wurtzite-type AlN with zinc substituted on 8.33% and zirconium on 8.33% of the cation sites, (0001) film, +3% biaxial strain, Al40Zn4Zr4N48 SQS cell, homogeneous polarization switching via the h-BN-like structure / LDA (remark: the same calculation in r2SCAN+rVV10 missed its lab check; real films switch at far lower fields) / homogeneous-switching coercive field from the path's steepest slope, forward: 15.8 MV/cm / theoretical intrinsic coercivity from the steepest slope of the polarization-reversal path, backward: 16.3 MV/cm
bare Al(111), reaction WF5* → WF4* + F* (further dissociation; following WF6 → WF5* + F*; the grafted W is bonded to four Al of the surface), 1.10 nm² cell / r²SCAN+rVV10 (remark: the starting surface has a lower form) / zero-point correction to the activation barrier, from the start of the path: -0.02 eV
bare In0.5Ga0.5As(110), etch step *Ga + *AsH2 + HF(g) → *Ga-F + AsH3(g) (HF turning AsH2 into AsH3, with its F going to Ga; once the site has reacted with 2 HF), 1.46 nm² cell / r²SCAN+rVV10 (remark: the alloy is an ordered stand-in) / length of the newly formed Ga–F bond in the product: 1.78 Å
low-cristobalite SiO2(101) (single-silanol coverage: 4.9 nm⁻²), band of the Si-O stretch of O bonded to Hf and Si (mixed with the bend of OH bonded to Hf and Si; one mode per cell) at the reacting site after the step O-HfCl3* + Me2NNH2 → O-HfCl2(NHNMe2)* + HCl (earlier: HfCl4 binds at O-H and loses Cl as HCl), 1.6 nm² surface cell / rev-vdW-DF2 (remark: the product may have lower forms) / average length of the stretching bonds: 1.617 Å
initially bare Cu(111), then modified (added Cl: 9.1 per nm²), recoil ejection of Cu from the surface, kick along the outward normal to the Cu atom, which has 9 Cu-Cu and 3 Cu-Cl bonds to the surface and lies 1.60 Å below the highest atom, 0.66 nm² cell at 0 K / r²SCAN / average Cu–Cu bond distance to the substrate before the kick: 2.60 Å / mean length of its Cu–Cl bonds with the surface prior to the kick: 2.50 Å / atoms-in-molecules (AIM) charge on the kicked Cu before the impulse: 0.36 e / average net atomic charge (Bader) per Cl atom bonded to it before the recoil is applied: -0.48 e / average net atomic charge (Bader) per Cu atom bonded to it before the recoil is applied: 0.16 e
elementary step CH3CNCH2* → CH3CN* + CH2* over (Ni,Si)-terminated NiSi(010) indexed with b < a < c / harmonic transition-state theory on r²SCAN+rVV10//rev-vdW-DF2 (remark: the same calculation in rev-vdW-DF2 missed its lab check on barriers) / log₁₀ of the forward rate constant kf (s⁻¹) at 200 °C: 2.2 / log₁₀ of the forward rate constant kf (s⁻¹) at 300 °C: 4.3 / log₁₀ of the forward rate constant kf (s⁻¹) at 400 °C: 5.8 / log10 of the reverse rate constant in s⁻¹ at 300 °C, per site at unit coverages: -2.3
amorphous In-Ga-Zn-O (In:Ga:Zn = 3:2:1), O atom (bonded to 3 In and 1 Zn; 3.31 Å from the defect) at interstitial H (charge -1; as H on metal; nearest metals Zn at 1.6 Å, In at 1.9 Å, In at 2.8 Å, Ga at 3.1 Å and In at 3.4 Å) / r²SCAN (remark: such values missed their lab check; a learned potential made the glass; usually not the lowest form at this charge; includes a lasting rearrangement of the glass) / ¹⁷O quadrupole coupling C_Q (eQV_zz/h): 2.19 MHz / quadrupole asymmetry parameter η: 0.69
a-MgSiO3, reaction Si-O + HBr → Si-Br + H-O of one molecule with one Si-O bond, product, representative 1.61 Å bond, attacked Si with 4 O neighbours, leaving O with 1 Si + 2 Mg neighbours at 112° and 125° to the bond / r²SCAN+rVV10 (remark: a learned potential made the glass; other bonds change too; the molecule splits at another bond first) / Bader charge on Si at the site of attack: 3.13 e / QTAIM charge of the leaving O atom: -1.44 e / Bader charge on the Br atom of the molecule: -0.76 e / partial charge (Bader) on the transferred H: 0.61 e
wurtzite gallium mononitride, pair made of interstitial F and substitutional Ca on the Ga site (F_{i}–Ca_{Ga}), charge -1, C1 symmetry, local vibrational mode: the highest of 9, mostly of atoms other than the defect's F / r²SCAN / mode frequency (harmonic): 851 cm-1 / harmonic vibrational frequency with one ¹⁴N atom 2.36 Å from the defect's F replaced by ¹⁵N: 827 cm-1
Co(0001) surface carrying 14.3 adsorbed chlorine atoms per nm², with no termination before adsorption, reaction HCl(g) → Cl(surface) + 1/2 H2(g), 0.63 nm² supercell / RPBE//r²SCAN+rVV10 (remark: r2SCAN+rVV10 missed its lab check; a rebuilt layer, which a real surface needn't reach) / mean energy change of the reaction on going from zero to this coverage: -0.17 eV
Pbcn Hf0.5Zr0.5O2 (011) slab in vacuum (8 cation layers), indexed using lattice parameters 4.9, 5.7 and 5.2 Å, alternating planes of hafnium and zirconium, uptake of 3 H2O per 38 Å² cell on each face / r²SCAN+rVV10 (remark: not checked against measurements; sensitive to the arrangement of H) / Δd_7,8/d_bulk (cation layers counted from the higher-vacuum-level face): -0.2 %
pristine (-111) facet of m-HfO2, Co atom (in C12H10Co2O6; bonded to 5 C and Co, and to O of the surface) of reacted dicobalt hexacarbonyl tert-butylacetylene (rearranged), 0.76 nm⁻² coverage / r²SCAN on r²SCAN+rVV10 geometries (remark: other products may be lower) / Q_Bader of Co (ground state): 0.81 e
bare Ir(111), ordered monolayer of the phosphonic acid C6H6F9O3P (R-PO(OH)2 → RPO3H* + ½ H2, R = 1H,1H,2H,2H-perfluorohexyl), 3.14 molecules per nm², 2 per cell / optB88-vdW on rev-vdW-DF2 geometries (remark: not checked against measurements; noisy by about 0.05 eV) / work function of the bare surface: 5.77 eV
the reaction MoBr4* + H* → MoBr3* + HBr* on Si-terminated Mo3Si(110) precovered with 14.8 H per nm², 1.35 nm² cell / harmonic transition-state theory on optB88-vdW//rev-vdW-DF2 (remark: the same calculation in rev-vdW-DF2 missed its lab check on clean surfaces' barriers; the layer rearranges into a higher form than its reference, and a lower one may exist; an adsorbed state may be short-lived; the barrier may be too high, as the path starts above the reactants' lowest state; may be too fast, as any rise to the separated fragments isn't counted) / common logarithm of the rate constant of the forward reaction in s⁻¹ per site, at 200 °C and unit coverages: -8.7 / common logarithm of the rate constant of the forward reaction in s⁻¹ per site, at 300 °C and unit coverages: -4.8 / common logarithm of the rate constant of the forward reaction in s⁻¹ per site, at 400 °C and unit coverages: -2.1
decomposition of WBr5* to WBr4* + Br* over silicon-terminated tetragonal WSi2(112) with preadsorbed iodine (5.6 atoms/nm²), supercell area of 1.24 nm² / optB88-vdW//rev-vdW-DF2 (remark: the same calculation in rev-vdW-DF2 missed its lab check on clean surfaces' barriers; the layer has a lower arrangement that the search missed; the surface itself rearranges; the layer rearranges into a higher form than its reference, and a lower one may exist; may include a further rebuilding of the surface; any barrier to entering the layer is left out) / energy of the activated complex relative to the reactant in the gas phase: -0.33 eV
c-boron monophosphide, interstitial C (C_{i}), uncharged / HSE06 (partly with r²SCAN force constants) + T-matrix and Boltzmann transport (remark: the same calculation in r2SCAN missed its lab check; rough, as it's largely extrapolated to long waves; from a small supercell, whose images affect the defect strongly) / phonon thermal conductivity at 300 K and a defect density of 1 × 10²¹ cm⁻³: 39.9 W/(m·K)
dititanium nitride (Ti2N) [No. 136], dissolved Ga, rich limits from the elemental reference phases or the onset of spontaneous vacancy formation, neglecting secondary compound phases / optB86b-vdW on r²SCAN geometries (remark: the same calculation in r2SCAN missed its lab check; this route is in doubt) / equilibrium Ea for Ti-vacancy-assisted diffusion from the ground-state site, Ti-rich: 6.30 eV / equilibrium activation energy Q for diffusion via Ti vacancies in the N-rich limit, measured from its lowest-energy site: 3.56 eV
zinc-blende Si0.5Ge0.5, substitutional Fe on the Si site (Fe_{Si}), an ordered alloy, charge -2, spin 2, about Td symmetry, nucleus: Ge with 4 Si at 2.39 to 2.40 Å, 9.92 Å from the atom with the most spin, mean of 12 alike / DD-PBE0 on HSE06 geometries / net spin within the atom's Voronoi cell: 0.002 electrons
hexagonal La2O3 [P-3m1], F on O's site next to Hf on La's site, in its lowest form at each charge / r²SCAN (remark: not checked against measurements) / relaxation volume of the defect with charge +1, electron chemical potential at the VBM: -2.6 Å³ / relaxation volume at charge +1, Fermi level at the bottom of the conduction band: -2.3 Å³
bulk InSb (F-43m) in which 1.56% of the antimony sites are occupied by silicon (impurity density 2.3×10²⁰ cm⁻³), neutral dopant in a periodic supercell, lattice parameters fixed at undoped r2SCAN+rVV10 values, -43m site symmetry / r²SCAN (remark: not checked against measurements) / average Si nearest-neighbor distance: 2.594 Å / shift of Si away from its nominal lattice site: 0.00 Å / average nearest-neighbor distance of the replaced atom in the undoped crystal: 2.824 Å
hafnium(IV) carbide (HfC) [No. 225], substitutional Al on the Hf site (Al_{Hf}) / r²SCAN / Al Bader charge: 2.42 e / Al magnetic moment: 0 μB / defect relaxation volume: -3.8 Å³ / minimum Al-C distance: 2.30 Å
ZnTe [F-43m], Ni on Zn's site, in its lowest form at each charge / r²SCAN (remark: not checked against measurements) / lowest eigenvalue of the elastic dipole tensor in charge state 0 (positive for lattice expansion): -2.9 eV / intermediate principal elastic dipole component, charge 0 (sign convention: positive = expansive): -2.9 eV / highest principal component of the elastic dipole tensor, P_max (charge state 0, positive for expansion of the host): 0.4 eV
rhombohedral perovskite lanthanum aluminium oxide, pair made of substitutional Mg on the Al site and substitutional Hf on the Al site (Mg_{Al}–Hf_{Al}), charge 0, atom: O with 1 Mg at 1.95 Å, 1 Hf at 1.98 Å and 4 La at 2.40 to 3.11 Å, 1.9 Å from the defect / r²SCAN ΔSCF (remark: such values missed their lab check) / binding-energy shift of the O 1s photoemission peak from its position in the defect-free material: -0.09 eV / O 1s initial-state CLS vs. defect-free bulk: 0.06 eV / final-state contribution to the O 1s core-level shift relative to the perfect crystal: -0.15 eV
peroxyacetic acid oxidation of the Ge-Ge bond in GeH(GeH3)(SiH3)-GeH3, a cluster model of SiGe, in water, +3 explicit H2O, 1 M etchant, 1-step oxidation / ωB97M-V/C-PCM//B3LYP-D4 (remark: this method missed its lab check; B3LYP-D4 and ωB97M-V disagree, so the saddle may be misplaced; probably too high, as this functional overestimates saddles with a long O-O bond; ωB97M-V's barriers for Ge and SiGe are far above those from measured etch rates) / log10(k_Eyring/s⁻¹) per bond at 25 °C with 1 mol/L etchant: -16.0